Calculated properties

Crystal; Space group; Case; Functional; Mean distance to the nearest neighbour [Å]; Distance between the film's outermost nuclei [Å]; Shortest distance between two atoms [Å]
CoPdNi; I4mm; (110) surface, 7.3 Å film; PBEsol; 2.401; 5.713; 2.316
trigonal HfW5N6; P-31m; (10-10) face, 4.3 Å film; PBE; 2.094; 2.781; 2.052
monoclinic PdNi3; P2_1/m; (010) face, 5.4 Å film; PBEsol; 2.419; 3.808; 2.373
orthorhombic WGeSi; Ibam; (100) face, 4.0 Å film; PBEsol; 2.535; 2.726; 2.455